Computed values

| Crystal | Space group | Case | Method | Remark | Result |
|---|---|---|---|---|---|
| Sn_1 on clean TiN(100) | - | - | rev-vdW-DF2 | the same calculation in r2SCAN+rVV10 missed its lab check on barriers; the program warned about an electronic state | surface migration energy by the hopping mechanism, easiest direction 0.658 eV |
| Cu(111) with 4.6×10¹⁴ F/cm² on its terrace | - | etch step *CuF + *F → CuF2(g) (the Cu is an adatom, and takes F from the terrace), 0.88 nm² surface cell | RPBE//r²SCAN+rVV10 | not checked against measurements; the open-shell product is less sure | effective barrier including desorption, defined as the largest rise from any state to a later state 1.82 eV |
| monoclinic hafnia | P21/c, No. 14 | C_O center, charge +3, spin 1/2, on the O site with 3 Hf at a mean 2.08 Å, about C1 symmetry, nucleus: O with 4 Hf at 2.07 to 2.30 Å, 4.16 Å from the atom with the most spin | PBEsol on HSE06 geometries | - | isotropic hyperfine interaction with the oxygen-17 nucleus -5.26 MHz; electron–nuclear dipolar coupling constant T for ¹⁷O (A∥ = A_iso + 2T) -2.29 MHz; ¹⁷O NQCC 0.70 MHz; Voronoi spin population of the atom 0.016 electrons |
| Ti adsorbed on free-standing monolayer 1T-ZrS2 | - | - | r²SCAN+rVV10 | a further charge may be stable | ground-state charge for electron chemical potential at midgap 1 e |
| Ta2Br10 sublimation | - | molecular crystal in the C2/m structure, primitive cell of 3 formula units | PBE0-D4//rev-vdW-DF2 | the same calculation in rev-vdW-DF2 missed its lab check on differences between like compounds | static-lattice sublimation energy 144.7 kJ mol⁻¹; ΔH_sub(298 K) 139.7 kJ mol⁻¹; dispersion component (D4) of the static energy of sublimation 165.0 kJ mol⁻¹ |
| MoO2Cl2 adsorbed on Cl-terminated Si(100)-(2×1) with one Cl per dimer atom | - | coverage 0.85 per nm², reacted: MoO2Cl3 (with Cl from the surface, on Si) | ωB97M-V//r²SCAN+rVV10 | not checked against measurements; other products may be lower | reactive adsorption energy relative to the gas-phase molecule (negative = exothermic) -0.38 eV |
| gaseous W(OMe)3 | - | name: trimethoxotungsten | r²SCAN-D4//ωB97X-D3(BJ) | not checked against measurements | ionisation energy (vertical) 6.02 eV; AIE 5.38 eV; EA_ad 0.28 eV; anion vertical electron detachment energy (VEDE) 0.52 eV |
| aqueous cleavage of the Hf-O bond of Hf(OH)3-OAl(OH)2(H2O) (a cluster model of doped or mixed HfO2) by F⁻ | - | plus 3 explicit H2O, etchant conc. 1 M, route beginning with attachment of the incoming group to the metal | r²SCAN-D4/SMD//B3LYP-D4 | this method missed its lab check; the change with temperature is unreliable; the metal has fewer neighbors than in many solids, so may react far more easily than its film; the metal may hold too few waters; ωB97M-V's barriers on metals are below measured ones; forms with a further bridge, which can be much lower, were left out | log10 of the reaction rate per bond in 1/s from the Eyring equation at 80 °C with 1 M etchant 5.4 |
| amorphous Si3N4 network | - | reaction Si-N + H2S → Si-SH + H-N of one molecule with one Si-N bond, for one representative 1.81 Å Si–N bond, attacked Si coordinated by 4 N, leaving N by 3 Si, at 114° and 125° to the breaking bond | PBE0-D3(BJ) on r²SCAN+rVV10 geometries | a learned potential made the glass | calculated gamma-point energy gap of the simulation cell before exposure to the molecule 4.89 eV; calculated Γ–Γ gap of the periodic cell at the reactant-complex geometry 4.84 eV; calculated HOMO–LUMO gap of the product cell at Γ 4.48 eV |
| Hg2AsF6 | C2/m | r2SCAN structure, axes a < c < b | LAK + Boltzmann transport with a constant mean free path | the same calculation in r2SCAN missed its lab check; without dispersion, so weakly bound layers or chains may lie too far apart; so anisotropic that a polycrystal's value can lie far from the mean; numerically unsure, as it hardly conducts in one direction | orientationally averaged weak-field ordinary Hall coefficient at 295 K 27.3 ×10⁻¹⁰ m³/C |
| cerium-doped tetragonal-phase Hf0.5Zr0.5O2 (P42/nmc), doping level 6.25% of cation sites | - | coherent with the (001) plane of the polar phase at 0% biaxial strain, in its own most stable orientation, one SQS supercell (Hf15Zr15Ce2O64) | r²SCAN+rVV10 | not checked against measurements | smallest pseudocubic lattice constant 5.067 Å; length of the middle pseudocubic axis 5.086 Å; maximum pseudocubic lattice parameter 5.270 Å |
| amorphous InGaZnO4 (cooled at 3 K/ps) | - | O atom (bonded to 2 In, 1 Ga and 1 Zn; 2.70 Å from the defect) at interstitial H (charge -1; as H on metal; nearest metals Ga at 1.7 Å, Zn at 1.8 Å, Ga at 2.5 Å, In at 2.9 Å and In at 3.2 Å) | LAK on r²SCAN geometries | such values missed their lab check; a learned potential made the glass; usually not the lowest form at this charge | ¹⁷O quadrupolar coupling constant C_Q 1.68 MHz |